Calculated properties

formula	space group	case	theory	QTAIM charge of the Ar atom with the defect in the 0 charge state [e]
Ta₃N₅	#63	argon interstitial (Arᵢ)	DFT-r2SCAN	-0.09
wurtzite ZnO	#186	argon interstitial (Arᵢ)	DFT-r2SCAN	-0.04